DFT results

ZrVC2 (No. 12) by r2SCAN+rVV10 => N(E) within ~0.2 eV of EF 0.434 states/eV per atom